Computed values

## AlGaAs2 on +1%-strained GaAs (cation first)
r²SCAN results
remark: positive if it keeps its carrier in the second material
valence band offset: 0.237 eV
conduction band offset: 0.324 eV